## β-trisilicon tetranitride, vacancy–P complex (V_N–P_Si), charge +1, spin 1/2, on the N site with 3 Si at a mean 1.74 Å, about C1 symmetry, nucleus: Si with 3 N at 1.72 to 1.75 Å, 3.1 Å from the atom with the most spin
PBEsol on HSE06 geometries results
remark: this charge is never the stable one
net unpaired spin inside the atomic Voronoi polyhedron: 0.136 electrons

## alpha-quartz silicon(IV) oxide, Cr-on-Si substitution, charge +1, spin 1/2, about C2 symmetry, nucleus: Cr with 4 O at 1.67 to 1.68 Å, part of the defect and with the most spin
hybrid DFT (HSE06) results
net unpaired spin inside the atomic Voronoi polyhedron: 0.951 electrons
integrated s spin density inside the atomic PAW sphere: 0.018 electrons
atomic p spin population ρp (PAW sphere): 0.003 electrons
atomic d spin population ρd (PAW sphere): 0.945 electrons

## c-elemental silicon, vacancy–Se complex (V_Si–Se_Si), charge 0, spin 1, about C3v symmetry, nucleus: Si with 4 Si at 2.36 Å, 3.96 Å from the atom with the most spin, mean of 3 alike
hybrid DFT (HSE06) results
remark: the ground state is unsure
net unpaired spin inside the atomic Voronoi polyhedron: 0.024 electrons
integrated s spin density inside the atomic PAW sphere: 0.002 electrons
atomic p spin population ρp (PAW sphere): 0.009 electrons
atomic d spin population ρd (PAW sphere): 0.001 electrons

## m-hafnium(IV) oxide, F–Al complex (F_O–Al_Hf), charge +1, spin 1/2, on the O site with 3 Hf at a mean 2.08 Å, about C1 symmetry, nucleus: Hf with 7 O at 2.02 to 2.28 Å, 2.12 Å from the atom with the most spin
DD-PBE0 on HSE06 geometries results
remark: a lower, rearranged state exists
net unpaired spin inside the atomic Voronoi polyhedron: -0.014 electrons